{"formula": "ScInTe2", "sg": "R-3m", "xc": "r2SCAN+rVV10", "shear modulus [GPa]": 24.4, "Young's modulus [GPa]": 60}
{"formula": "orthorhombic SrCs₂F₄", "sg": "No. 64", "xc": "PBEsol", "density [g/cm³]": 4.35}
{"formula": "CoNi3Be4", "sg": "Im-3m", "xc": "PBE", "formation energy [eV/atom]": -0.46}
{"formula": "cubic Ru₂NbZr", "sg": "No. 225", "xc": "r2SCAN", "volume [Å³/atom]": 16.5}
{"formula": "Na3YbF6", "sg": "P21/c", "xc": "r2SCAN", "magnetic moment [μB/atom]": 0.10}
{"formula": "tetragonal MnI₂ (manganous iodide)", "sg": "No. 122", "xc": "r2SCAN+U+rVV10", "formation energy [eV/atom]": -0.79, "experiment": "MnI2 (P-3m1): formation enthalpy = -242.7 kJ/mol (298 K)"}
{"formula": "cubic double perovskite caesium silver indium bromide", "xc": "G0W0 with the Wannier-Mott model (from r2SCAN)", "energy of the lowest direct exciton by G0W0 and the Bethe-Salpeter equation [eV]": 1.66}
{"formula": "tetragonal Cr₄SiB₄", "sg": "No. 115", "xc": "PBE", "density [g/cm³]": 5.94, "energy above competing phases [meV/atom]": 26, "cohesive energy [eV/atom]": 5.58, "states at Fermi level [per eV per atom]": 0.57}
{"formula": "MnCrGeO6", "sg": "P42nm", "case": "double counting: following, kelvin: 600", "xc": "PBEsol+DMFT at 600 K, paramagnetic", "gap of the paramagnet by DMFT [eV]": 0.3, "paramagnet's largest lasting local moment along one axis by DMFT [μB]": 2.9, "largest instantaneous local moment along one axis by DMFT [μB]": 3.14}
{"formula": "orthorhombic Be₄CaO₅", "sg": "No. 36", "xc": "r2SCAN", "density [g/cm³]": 3.06, "energy above competing phases [meV/atom]": 133, "cohesive energy [eV/atom]": 6.04}
{"formula": "orthorhombic Mn₃KO₆", "sg": "No. 63", "xc": "r2SCAN", "formation energy [eV/atom]": -2.08}
{"formula": "Rb2LiVO4", "sg": "Cmc21", "xc": "r2SCAN", "density [g/cm³]": 3.61, "energy above competing phases [meV/atom]": -21, "cohesive energy [eV/atom]": 4.83}
{"formula": "CuScHfS4", "sg": "P3m1", "xc": "r2SCAN+rVV10", "formation energy [eV/atom]": -1.59}
{"formula": "orthorhombic OsFeCl₈", "sg": "No. 71", "xc": "r2SCAN+U+rVV10", "volume [Å³/atom]": 23.7}
{"formula": "tetragonal ordered AuI₀.₅Cl₀.₅", "sg": "No. 109", "xc": "DD-r2SCANH with spin-orbit coupling", "excess of the least direct gap over the band gap by DD-r2SCANH [eV]": 0.00}
{"formula": "tetragonal Br (elemental bromine)", "sg": "No. 141", "xc": "r2SCAN+D3", "formation energy [eV/atom]": 0.23}
{"formula": "tetragonal CuEuRb₂Cl₆", "sg": "No. 139", "xc": "r2SCAN+rVV10", "remark": "the magnetic order is undecided", "magnetic moment [μB/atom]": 0.60}
{"formula": "monoclinic RbCsO", "sg": "No. 11", "xc": "r2SCAN+rVV10", "density [g/cm³]": 4.69, "cohesive energy [eV/atom]": 2.62}
{"formula": "Li3FePtO5", "sg": "P21/m", "xc": "r2SCAN+U", "density [g/cm³]": 6.24, "energy above competing phases [meV/atom]": 52}
{"formula": "FeOsCl6", "sg": "R-3", "xc": "r2SCAN+U", "formation energy [eV/atom]": -0.76}
{"formula": "AsI3", "sg": "C2/c", "xc": "r2SCAN+D4", "formation energy [eV/atom]": -0.19, "experiment": "AsI3 (R-3): formation enthalpy = -57 kJ/mol (298 K)"}
{"formula": "cubic Tl₃Ho₄", "sg": "No. 220", "xc": "PBE", "remark": "4f levels left out", "computed band gap [eV]": 0.00}
{"formula": "hexagonal PbCdCa", "sg": "No. 189", "xc": "r2SCAN", "formation energy [eV/atom]": -0.51}
{"formula": "orthorhombic Pb₂Pt", "sg": "No. 58", "xc": "r2SCAN", "magnetic moment [μB/atom]": 0.00}
{"formula": "orthorhombic TaRh₂SbO₈", "sg": "No. 44", "xc": "HSE06", "computed least direct gap [eV]": 2.55}
{"formula": "hexagonal Fe₃Sb", "sg": "No. 194", "xc": "r2SCAN", "formation energy [eV/atom]": 0.07}
{"formula": "rhombohedral Ni₃MgLi₄O₈", "sg": "No. 166", "xc": "r2SCANh", "computed band gap [eV]": 0.00}
{"formula": "orthorhombic IrOsTa₂Si₂", "sg": "No. 26", "xc": "PBE", "magnetic moment [μB/atom]": 0.00}
{"formula": "rhombohedral LuCsO₂", "sg": "No. 166", "xc": "HSE06", "computed band gap [eV]": 3.77}
{"formula": "AuTaF8", "sg": "P-1", "xc": "r2SCAN+rVV10", "volume [Å³/atom]": 13.6}
{"formula": "rhombohedral ordered Sr₀.₅Ca₀.₅MnO₂", "sg": "No. 166", "xc": "HSE06", "narrowing of the HSE06 gap on aligning the spins [eV]": 0.70, "HSE06 gap with parallel spins [eV]": 3.08}
{"formula": "monoclinic Fe₂CoNa₂O₅", "sg": "No. 4", "xc": "r2SCAN", "density [g/cm³]": 3.81, "energy above competing phases [meV/atom]": 43, "cohesive energy [eV/atom]": 4.67}